{"compound": "amorphous HfO2 with 6.7 OH per nm²", "system": "reaction [C6H6N]* + ZrCl4 → Cl* + [C6H6N]ZrCl3 at a full inhibitor layer of aniline (bound by aniline + OH* → C6H6N* + H2O; 4.2 per nm²), less one molecule per cell,, 1.19 nm² cell", "method": "r2SCAN+rVV10", "remark": "not checked against measurements; from a constrained structure, not a true saddle; one patch of a glass that a learned potential made; the constraint may raise the top; the products lie above the transition state", "transition-state level, with the zero of energy at the separated reactants [eV]": -0.32}